[HSE06 on r²SCAN+rVV10 geometries] Yb-doped wurtzite AlN with Yb on 25% of cation sites, fully relaxed, one Al36Yb12N48 SQS, uniform switching through the layered hexagonal (P6_3/mmc) structure (remark: 4f levels left out): calculated band gap (at the transition state) = 2.98 eV
[r²SCAN+rVV10//rev-vdW-DF2] solid Sr(C9H23N3)(C2H12B2N)2 (C9H23N3 has SMILES CN(C)CCN(C)CCN(C)C, C2H12B2N has SMILES [BH3-][N+]([BH3-])(C)C), hypothetical molecular crystal built by substitution into the Ba analogue's structure, P21/c, 4 f.u. per primitive cell (remark: the same calculation in rev-vdW-DF2 missed its lab check on differences between like compounds): static sublimation energy (no vibrations) = 150.9 kJ/mol, sublimation enthalpy at 298 K (estimated as the static energy minus 2RT) = 146.0 kJ/mol